First-principles data

## MgPtPd2 [P4/mmm], +1% biaxial strain in the (001) plane
DFT (r2SCAN) results
DOS within ~0.2 eV of EF: 0.907 states/eV per atom
average Fermi velocity: 3.863 10⁵ m/s
strain energy Es: 0.897 meV per atom
mean biaxial stress (tension positive): 1.089 GPa

## Ga5P4As [#160]
SevenNet-0 (machine-learned potential) results
remark: without LO-TO splitting
maximum zone-center phonon frequency (no LO-TO splitting): 336 cm⁻¹

## Ir6SiGe [I-42m], +1.5% uniaxial strain along [001]
PET-MAD-S 1.6 (machine-learned potential) results
lowest zone-centre optic mode frequency (negative when imaginary): 44.76 cm⁻¹

## ZnMg3Cd2S6 [#8]
r2SCAN+D4 results
electron band mass: 0.22 m₀

## SnAg3F7 [#8], at 2 GPa
DFT (r2SCAN) results
volume per atom: 13.6 Å³ per atom

## Sn2Ge3S2Se3 [#160]
DFT (PBEsol) results
remark: doubtful: it relaxed to a cell whose proportions differ from the given one's by over 8%
ΔHf: -0.32 eV per atom

## Zr2Ti [#139]
vdW-DF2 results
ΔHf: 0.07 eV per atom

## MgRh2Al [P4/mmm]
DFT (r2SCAN) results
remark: without LO-TO splitting
maximum zone-center phonon frequency (no LO-TO splitting): 357 cm⁻¹

## Sn3Ge4C [#156], uniaxially strained by -1% along [0001]
HSE03 results
volume per atom: 23.9 Å³ per atom

## SnAu2BaTe2Se2 [#5]
hybrid DFT (HSE06) results
calculated bandgap energy: 1.39 eV

## Al4NP3 [#38]
GFN1-xTB (tight binding) results
Hill shear modulus: 34.59 GPa
E_VRH: 89.45 GPa
Poisson's ratio (Hill): 0.293
Vickers hardness (empirical model): 5.223 GPa
polycrystalline longitudinal sound velocity: 7.161 km/s
S-wave velocity of the polycrystalline material: 3.875 km/s

## ZnGaHf [#74]
r2SCAN+SOC results
volume per atom: 16.2 Å³ per atom